Computed values

[GGA-PBEsol] Fe7Cr6 [R-3m], +2% biaxial strain in the (0001) plane, other dimensions held (remark: doubtful): mean nearest-neighbour (NN) spacing = 2.320 angstrom, minimum first-shell coordination distance d_min of Fe = 2.261 angstrom, maximum first-shell bond length around iron = 2.729 angstrom
[GGA-PBEsol] CrMgF5 [No. 15], collinear uudd ordering: mean nearest-neighbour (NN) spacing = 1.895 angstrom
[GGA-PBEsol] ordered In0.5Ga0.5P0.5Sb0.5 [No. 156], lattice fixed to that of InGaAsSb: mean nearest-neighbour (NN) spacing = 2.523 angstrom, mean distance between the phosphorus site and the 4 closest atoms = 2.566 angstrom
[r²SCAN] In2Al4P3Bi3 [P3m1], on the lattice of In2Al4P3Sb3: mean nearest-neighbour (NN) spacing = 2.492 angstrom, mean distance between the bismuth site and the 4 closest atoms = 2.709 angstrom
[r²SCAN] MgTi3C [Pm-3m], on the lattice of MgZr3C: mean nearest-neighbour (NN) spacing = 2.489 angstrom, mean distance between the titanium site and the 2 closest atoms = 2.298 angstrom
[GGA-PBEsol] Li2PbO3 [Cmc21], on the lattice of Li2GeO3: mean nearest-neighbour (NN) spacing = 1.859 angstrom, mean distance between the lead site and the 4 closest atoms = 2.068 angstrom
[HSE] CrNa3H6 [No. 12], -1.5% biaxial strain parallel to (001), zero out-of-plane strain: mean nearest-neighbour (NN) spacing = 1.877 angstrom, minimum first-shell coordination distance d_min of Na = 2.164 angstrom, maximum first-shell bond length around sodium = 2.425 angstrom
[rVV10] OsS2Cl12 [No. 12], lattice fixed to that of OsS2Br12: mean nearest-neighbour (NN) spacing = 2.220 angstrom, avg. 1NN shell distance (Cl site) = 2.232 angstrom
[r²SCAN] Hf3InP [Cmcm], +2.4% uniaxial strain along [010], other dimensions held: mean nearest-neighbour (NN) spacing = 2.605 angstrom, minimum first-shell coordination distance d_min of Hf = 2.482 angstrom, maximum first-shell bond length around hafnium = 2.523 angstrom
[r²SCAN] Zr4C2PSe [No. 187], lattice fixed to that of Ti4C2PSe: mean nearest-neighbour (NN) spacing = 2.284 angstrom, mean distance between the zirconium site and the 3 closest atoms = 2.207 angstrom
[GGA-PBEsol] ScSe [No. 194], lattice fixed to that of ScTe: mean nearest-neighbour (NN) spacing = 2.904 angstrom, mean distance between the selenium site and the 6 closest atoms = 2.904 angstrom
[r2SCAN+rVV10] TiTaSnS6 [Cm], on the lattice of HfTaSnS6: mean nearest-neighbour (NN) spacing = 2.464 angstrom, mean distance between the titanium site and the 6 closest atoms = 2.469 angstrom
[r²SCAN] Cu2MoB4 [No. 71], +2.25% axial strain along [010] at fixed cross-section: mean nearest-neighbour (NN) spacing = 1.956 angstrom, minimum first-shell coordination distance d_min of Cu = 2.168 angstrom, maximum first-shell bond length around copper = 2.345 angstrom
[r²SCAN] Cu7Rh [No. 225], +2% biaxial strain parallel to (001), zero out-of-plane strain: mean nearest-neighbour (NN) spacing = 2.583 angstrom, minimum first-shell coordination distance d_min of Rh = 2.583 angstrom, maximum first-shell bond length around rhodium = 2.608 angstrom
[r²SCAN] NbSeTe, atomically thin sheet, lattice fixed to that of MoSeTe: mean nearest-neighbour (NN) spacing = 2.641 angstrom, height difference Δz between the highest and lowest atoms = 3.582 angstrom, mean distance between the niobium site and the 6 closest atoms = 2.677 angstrom
[r²SCAN] ordered Ta0.5Nb0.5Mo6 [No. 148], +1.5% biaxial strain parallel to (0001), zero out-of-plane strain: mean nearest-neighbour (NN) spacing = 2.746 angstrom, minimum first-shell coordination distance d_min of Ta = 2.751 angstrom, maximum first-shell bond length around tantalum = 2.801 angstrom